First-principles data

Within r2SCAN+rVV10, a (110) superlattice of rock-salt SrO and BaO (1 and 1 cation planes in turn, stress-free) (remark: not checked against measurements) is found to have an energy relative to 0.5 rock-salt SrO + 0.5 rock-salt BaO of 106.6 meV per formula unit.